DFT results

Q: What does scalar-relativistic r²SCAN give for a pair of neutral Co and La atoms in vacuum (unrestricted formalism, lowest electronic state obtained)?
A: The net number of unpaired spins (0.8 Å apart) is 0.00, the net number of unpaired spins (0.9 Å apart) is 0.00, the net number of unpaired spins (1 Å apart) is 0.00, the net number of unpaired spins (1.1 Å apart) is 0.00, the net number of unpaired spins (1.2 Å apart) is 0.00 and the net number of unpaired spins (1.3 Å apart) is 0.00.